bixbyite In2O3, Hg atom occupying an In lattice site (HgIn), charge state -1, at the In site coordinated by 6 O at 2.13–2.23 Å by r2SCAN meta-GGA (remark: such values missed their lab check, which had only other elements) => initial-state In 3d binding-energy shift from the perfect crystal (mean over 6 atoms 3.4 Å from the defect's centre) -0.41 eV, initial-state In 3d binding-energy shift from the perfect crystal (mean over 3 atoms 3.8 Å from the defect's centre) -0.31 eV
InP, interstitial P (P_i), charge state +1 by r2SCAN meta-GGA (remark: such values missed their lab check, which had only other elements; one k-point can split like atoms by about 0.3 eV) => initial-state In 3d binding-energy shift from the perfect crystal (one atom 1.2 Å from the defect's centre) 0.46 eV, initial-state P 2p binding-energy shift from the perfect crystal (one atom 1.3 Å from the defect's centre) 0.72 eV, initial-state P 2p binding-energy shift from the perfect crystal (mean over 2 atoms 2.6 Å from the defect's centre) 0.75 eV, initial-state P 2p binding-energy shift from the perfect crystal (one atom 2.9 Å from the defect's centre) 0.19 eV, initial-state P 2p binding-energy shift from the perfect crystal (one atom 3.2 Å from the defect's centre) 0.46 eV, initial-state In 3d binding-energy shift from the perfect crystal (one atom 3.8 Å from the defect's centre) 0.34 eV
CuAu-I ordered In0.5Ga0.5As, Sn atom occupying an In lattice site (SnIn), q = +1, mostly random alloy modeled by alternating In/Ga (001) layers by r2SCAN meta-GGA (remark: such values missed their lab check, which had only other elements; one k-point can split like atoms by about 0.3 eV) => initial-state In 3d binding-energy shift from the perfect crystal (mean over 4 atoms 4.2 Å from the defect's centre) 0.24 eV, initial-state Ga 2p binding-energy shift from the perfect crystal (mean over 7 atoms 4.2 Å from the defect's centre) 0.26 eV
InGaZnO4 [P2/m], interstitial Ga (Ga_i), row-ordered Ga/Zn, charge state +3 by r2SCAN meta-GGA (remark: such values missed their lab check, which had only other elements; metastable, as the same atoms form a lower defect) => initial-state In 3d binding-energy shift from the perfect crystal (one atom 4.0 Å from the defect's centre) 0.99 eV